Simulation summary

| formula | system | method | remark | Rh-F separation at the saddle point (bond formed in the reaction) [Å] | rhodium-fluorine distance in the transition-state geometry, for the bond that breaks [Å] | ν$_{imag}$ of the transition state (lower bound) [1/cm] |
|---|---|---|---|---|---|---|
| Rh(111) with 9.1 F per nm² on its terrace | etch step *RhF3 + *F → RhF4(g) (the Rh is an adatom, and takes F from the terrace), 0.99 nm² cell | r²SCAN+rVV10 | r2SCAN+rVV10's magnetism here may be an artefact | 2.89 | 2.35 | 31 |